{"formula": "4H-SiC", "sg": "P63mc", "case": "interstitial Ti, 4H polytype, charge +3, spin 1/2, about Cs symmetry, nucleus: C with 4 Si at 1.77 to 1.90 Å, 3.96 Å from the atom with the most spin", "xc": "HSE", "principal ¹³C hyperfine value (smallest in size) [MHz]": 4.62, "principal ¹³C hyperfine value (middle in size) [MHz]": 4.75, "principal ¹³C hyperfine value (largest in size) [MHz]": 7.35, "core-polarization part of the isotropic ¹³C hyperfine coupling [MHz]": -0.49}
{"formula": "diamond (C)", "case": "substitutional Cl impurity (ClC), charge -1, spin 1, about C2v symmetry, nucleus: C with 4 C at 1.53 to 1.59 Å, 3.7 Å from the atom with the most spin, mean of 2 alike", "xc": "HSE", "principal ¹³C hyperfine value (smallest in size) [MHz]": 14.6, "principal ¹³C hyperfine value (middle in size) [MHz]": 14.7, "principal ¹³C hyperfine value (largest in size) [MHz]": 16.2, "core-polarization part of the isotropic ¹³C hyperfine coupling [MHz]": 0.12}